a-HfO₂ with a surface OH coverage of 6.7 per nm², reaction O-[C2H6ClSi]* + HfCl4 → O-HfCl3* + [C2H6ClSi]Cl at a full inhibitor layer of dichlorodimethylsilane (bound by SiMe2Cl2 + H* → SiC2H6Cl* + HCl; 3.3 per nm²), less one molecule per cell,, 1.19 nm² cell | r2SCAN+rVV10 (remark: not checked against measurements; an unconfirmed saddle; one patch of a glass that a learned potential made) | transition-state energy relative to the separated reactants: 0.71 eV | ETS − EIS, with the adsorbed state as initial state (IS): 1.93 eV
dehydrated amorphous SiO₂ with 1.4 free OH groups per nm² and strained, exposed Si atoms, reaction [C4H9S]* + Ru(EtCp)2 → EtCp* + [C4H9S]Ru(EtCp) (Ru(EtCp)2 = bis(ethylcyclopentadienyl)ruthenium) at a full inhibitor layer of butanethiol (bound by BuSH → C4H9S* + H*; 0.7 per nm²), 1.45 nm² cell, gas at 10 Pa | transition-state theory on rev-vdW-DF2//r2SCAN+rVV10 (remark: not checked against measurements; from a constrained structure, not a true saddle; one patch of a glass that a learned potential made; the slab has a lower form; with estimated vibrations) | log10 of the net rate per site in s⁻¹ at 150 °C, ignoring competing reactions: -29.2 | log10 of the net rate per site in s⁻¹ at 250 °C, ignoring competing reactions: -24.2 | log10 of the net rate per site in s⁻¹ at 350 °C, ignoring competing reactions: -20.8
W (110), bare, reaction [C2H5S]* + Hf(NMe2)4 → NMe2* + [C2H5S]Hf(NMe2)3 (Hf(NMe2)4 = tetrakis(dimethylamido)hafnium) at a full inhibitor layer of diethyl disulfide (bound by Et2S2 → 2 C2H5S*; 2.7 per nm²), 1.48 nm² cell | r2SCAN+rVV10 (remark: not checked against measurements) | reaction energy from the separated reactants to the adsorbed products: 0.84 eV | E(separated products) − E(separated reactants): 0.84 eV
Cu (111), bare, reaction C2H2N3* + H2 → triazole + H* at a full inhibitor layer of 1,2,4-triazole (bound by triazole → C2H2N3* + ½ H2; 5.4 per nm²), 1.48 nm² cell, gas at 10 Pa | transition-state theory on r2SCAN+rVV10 (remark: this method missed its lab check on layers' densities and losses; a higher saddle may lie on the way; a lower path may exist; an unconfirmed saddle; the loss may only thin the layer; with estimated vibrations) | log10 of the net rate per site in s⁻¹ at 150 °C, ignoring competing reactions: -8.5 | log10 of the net rate per site in s⁻¹ at 250 °C, ignoring competing reactions: -6.2 | log10 of the net rate per site in s⁻¹ at 350 °C, ignoring competing reactions: -4.5 | log10 of the net rate per site in s⁻¹ at 450 °C, ignoring competing reactions: -3.3
clean (100) surface of TiN, reaction Ru(EtCp)(NC4H4) → C11H12NRu* + H* (by C-H scission, on the surface's metal atoms; Ru(EtCp)(NC4H4) = (ethylcyclopentadienyl)(pyrrolyl)ruthenium) at a full inhibitor layer of acetylacetone (enol) (bound by Hacac → C5H7O2* + ½ H2; 3.4 per nm²), 1.78 nm² cell | rev-vdW-DF2//r2SCAN+rVV10 (remark: not checked against measurements; from a constrained structure, not a true saddle) | transition-state energy relative to the separated reactants: 4.53 eV | ΔETS, inhibited minus uninhibited surface, each at its best site: 4.82 eV
Ru (0001), bare, inhibitor layer of pinacolborane (bound by HBpin → BC6H12O2* + ½ H2), 1.57 nm² cell | optB88-vdW//r2SCAN+rVV10 (remark: r2SCAN+rVV10 missed its lab check on layers' densities and losses) | reaction energy per added molecule from 0 to 0.6 per nm²: -1.14 eV